First-principles data

1. amorphous In-Ga oxide (In:Ga = 2:1), metal atom (of those within 4 Å) whose 1s level changes most at an O vacancy (charge +2): HSE06 ΔSCF on r²SCAN geometries (remark: not checked against measurements; a learned potential made the glass; some sites aren't minima in HSE06; some sites include a lasting rearrangement of the glass) 1-sigma scatter of the Ga 2p core-electron binding energy shift (ΔCEBE) across 14 sites where the atom concerned is gallium 0.28 eV